Simulation summary

1. cubic MoH2 [Fm-3m]: r2SCAN meta-GGA volume 7.1 Å³/atom
2. monoclinic CuTe2I [P2_1/c]: r2SCAN+rVV10 formation energy from the elements -0.14 eV/atom
3. hexagonal InPdTb [P-62m]: a learned potential, quasi-harmonic to first order, on a structure that the potential relaxed and DFT didn't direction-averaged linear CTE at 300 K (MLIP) 11.4 10⁻⁶/K, linear thermal expansivity α averaged over 300–1000 K with a machine-learned force field 11.6 10⁻⁶/K, MLIP-predicted mode-averaged Gruneisen parameter at T = 300 K 1.78, α_V K_T (300 K, ML potential) 3.36 MPa/K, axial thermal expansivity along a at T = 300 K using a machine-learned force field 11.0 10⁻⁶/K, linear thermal expansion coefficient along the b axis at 300 K from a machine-learned potential 11.0 10⁻⁶/K
4. BaNi2P2 [I4/mmm], element: Ni: r2SCAN meta-GGA mean Ni 2p3/2 core-level shift due to screening -0.21 eV